DFT results

titanium antimonide (Ti3Sb) in No. 63 / DFT (PBEsol) / bulk modulus 131 GPa